{"compound": "Zn2Th3La", "space_group": "Fmm2", "method": "PBEsol", "bulk modulus K [GPa]": 67}
{"compound": "Sb2Se3", "space_group": "Pnma", "system": "neutral Sb vacancy (5-fold site), 40-atom cell", "method": "LDA", "remark": "doubtful: the moment doesn't fit the electron count, so bands are partly filled on this k-mesh", "net spin magnetisation per cell [μ_B]": 0.549, "largest on-site spin moment [μ_B]": 0.168}